DFT results

[SevenNet-l3i5 (machine-learned potential)] rhombohedral ScGaO3 in R32, -2.4% (0001) biaxial strain: lowest optical phonon frequency at Γ (imaginary shown as negative) = 162.6 cm-1
[revPBE] monoclinic AlGa5P6 in Cm: calculated lowest direct bandgap = 1.902 eV
[DFT-PBEsol] tetragonal Ta2Zr3CN4 in I4/mmm: E_f = -1.4 eV/atom
[DFT-PBE] Mo6GaP in Pm-3: E_f = -0.2 eV/atom
[PET-MAD-S 1.6+D3(BJ) (machine-learned potential)] rhombohedral GaAlAsSb in R3m (remark: without LO-TO splitting): highest optical phonon frequency at Γ = 333 cm-1
[PET-OMAD-S (machine-learned potential)] rhombohedral Cd5S4Se in R3m: V/N = 25 Å³ per atom
[DFT-PBEsol] orthorhombic Hf3SnO8 in Cmmm: calculated lowest direct bandgap = 2.087 eV
[rigid-ion Morse (force field)] orthorhombic Ba3Ti2SnO9 in Cmmm (remark: without LO-TO splitting): highest optical phonon frequency at Γ = 696 cm-1
[DFT-PBE] orthorhombic HfMo3O8 in Immm: V/N = 12 Å³ per atom
[PET-OMat-S (machine-learned potential)] V6AlSb in Pm-3, +3% biaxial strain in the (111) plane, other dimensions held: ΔE vs. the undeformed cell = 23.79 meV atom⁻¹, average in-plane normal stress (+ tensile, − compressive) = 8.435 GPa
[DFT-PBEsol] monoclinic Sn3Ge3N8 in Pm, -2.25% equibiaxial strain in (001), other strain components zero (remark: doubtful): harmonic mean of the directional hole effective masses = 1.738 m_e, ΔE vs. the undeformed cell = 11.53 meV atom⁻¹
[RPBE] tetragonal CuSnO2 in P4mm: near-Fermi-level density of states (DOS, window half-width ≈ 0.2 eV) = 0.479 states/eV per atom, average vF = 3.104 10⁵ m/s